{"compound": "SnGe3O8", "space_group": "Cmmm, #65", "method": "DFT-r2SCAN", "shear modulus [GPa]": 131, "Young's modulus of elasticity [GPa]": 331}
{"compound": "K2Na2ScIn3O8", "space_group": "R-3m", "method": "DFT-r2SCAN", "shear modulus [GPa]": 61, "Young's modulus of elasticity [GPa]": 153}
{"compound": "CdZnO2", "space_group": "Pmn21, #31", "method": "DFT-r2SCAN", "shear modulus [GPa]": 26, "Young's modulus of elasticity [GPa]": 73}
{"compound": "BaGa2H", "space_group": "P3m1, #156", "method": "DFT-PBEsol", "shear modulus [GPa]": 35, "Young's modulus of elasticity [GPa]": 82}